DFT results

Within DFT-r2SCAN, Mn1 Na1 Te4 Ti1 [Pm] (remark: the magnetic order is undecided) is found to have a net magnetic moment μ of 0.59 μ_B/atom.
Within DFT-r2SCAN, Cs1 Lu1 Mn1 S3 [Cmcm] is found to have a net magnetic moment μ of 0.00 μ_B/atom.